When a surface Ru atom (bonded to 9 Ru, and to C of the adsorbate; level with the adsorbate-free surface's top heavy atom; one of 3 alike) beside intact adsorbed CH3 on bare Ru(0001) surface (adsorbed at an areal density of 0.99/nm²) is calculated with RPBE ΔSCF on r2SCAN+rVV10 geometries, the Ru 3d5/2 core-level binding energy relative to EF (calibrated against one experimental peak) is 279.78 eV and the Ru 3d5/2 binding energy shift relative to the substrate peak is -0.21 eV.
When the decomposition of surface-bound Ti(CH2)(CH3) to surface-bound Ti(CH3) and CH2 on aluminum-terminated Al3Ti(110) is calculated with harmonic transition-state theory on r2SCAN+rVV10//rev-vdW-DF2 (remark: the same calculation in rev-vdW-DF2 missed its lab check on barriers; the saddle has no imaginary mode on a rigid slab), the log10 of the reverse reaction rate per site in s⁻¹ at unit coverages and 300 °C is 8.4.
When a Hf atom (bonded to 7 O at 2.03 to 2.28 Å; 6.4 Å into the orthorhombic Hf0.5Zr0.5O2 from the interface) in a stack of o-Hf0.5Zr0.5O2(100) on a-Al2O3 is calculated with HSE06 (remark: one small model of the interface; the alloy is an ordered stand-in), the ground-state intrinsic atomic orbital (IAO) charge on the hafnium atom is 1.55 e.
We ran ωB97M-V/SMD//B3LYP-D4 with no outer waters on the uncharged aqueous species [Hf(H2NSO3)(OH)3(H2O)2] (distorted octahedral, singlet, ligand bound by 1 sulfuryl O; ligand, in any protonation state: sulfamate) and found that its E_HOMO is -10.872 eV, its E_LUMO (possibly a diffuse state) is 0.592 eV, its Gibbs energy of solvation in a continuum solvent is -190.2 kJ/mol and its dipole moment is 14.32 D.
When BaRu4Sb12 (Im-3) (r2SCAN structure) is calculated with LAK, the mean Fermi velocity vF is 3.24 ×10⁵ m/s.
When Al on Si's site next to a vacancy of Si in diamond cubic Si (Fd-3m) (charge -1, spin 1, about D3d symmetry, nucleus: Si with 3 Si at 2.35 to 2.41 Å and 1 Al at 2.76 Å, with the most spin, mean of 6 alike) is calculated with HSE06 (remark: the ground state is unsure; the isotropic part lacks core polarization), the ²⁹Si Fermi contact term is -87.9 MHz and the ²⁹Si anisotropic hyperfine parameter b (with A∥ = a + 2b) is -10.6 MHz.
We ran r2SCAN+rVV10 on a surface Ga atom (bonded to 4 O, and to O of the adsorbate; 1.6 Å below the adsorbate-free surface's top heavy atom) beside reacted H2O (split into OH (on Ga and In) and H (on O)) on InGaZnO4 (amorphous, bare surface) (adsorbed at an areal density of 0.86/nm²) (remark: one small patch, and a learned potential made the glass; other products may be lower) and found that its minimum Ga–O bond length is 1.85 angstrom, its length of the longest gallium–oxygen bond is 2.26 angstrom and its surface–adsorbate Ga–O bond length is 1.92 angstrom.
We ran DD-RSH-CAM on a F substitutional on N (F_N) in sinoite (disilicon dinitride oxide) (remark: the host's gap may be too wide) and found that its transition level ε(2+/0) measured from the VBM is 3.76 eV and its transition level ε(2+/0) measured down from the CBM is 4.35 eV.
When the gas-phase ion-pair formation e⁻ + AlH(OMe)2 → Al(OMe)2⁺ + H⁻ + e⁻ is calculated with r2SCAN-D4//ωB97X-D3(BJ) (remark: not checked against measurements), the 0 K thermochemical threshold energy is 9.78 eV.
We ran HSE06 on an Al substitutional on Zr (Al_Zr) in ordered Hf0.5Zr0.5O2 (Pc, No. 7) (polar orthorhombic phase, Hf and Zr in alternate (001) planes, charge +1, spin 1, about C1 symmetry, nucleus: Zr with 7 O at 2.00 to 2.51 Å, 2.51 Å from the atom with the most spin) (remark: a lower, rearranged state exists; the isotropic part is numerically unsure by about 3 MHz; the isotropic part lacks core polarization) and found that its isotropic hyperfine parameter a for zirconium-91 is 2.27 MHz.
When oxygen vacancy near the a-Al2O3/a-InGaZnO4 interface (at a depth of 2.4 Å in amorphous InGaZnO4 from interface 1) is calculated with HSE06 (remark: one site in one model; a metastable level; the glass itself may hold the carrier; this method missed its lab check), the thermodynamic transition level ε(+1/0) relative to the valence band maximum of amorphous InGaZnO4 is 2.35 eV.
We ran RPBE on rescaled r2SCAN geometries on a substrate-free layer, 1.83 nm thick, parallel to the (001) plane of titanium aluminide (TiAl) (P4/mmm, No. 123) (slab of 9 atomic layers with two Al-terminated surfaces, Miller indices based on the 4-atom cell) and found that its density of states at the Fermi level is 0.806 states/(eV atom).